{"formula": "t-ZrO₂", "case": "(1 0 0) slab, d_slab = 9.0 Å", "xc": "PBE0@PBE", "E_vac − E_VBM [eV]": 6.65}
{"formula": "barium gallium arsenide BaGa₂As₂", "sg": "No. 14", "case": "(0 1 0) slab, d_slab = 19.7 Å", "xc": "HSE06@PBE", "E_vac − E_VBM [eV]": 3.84}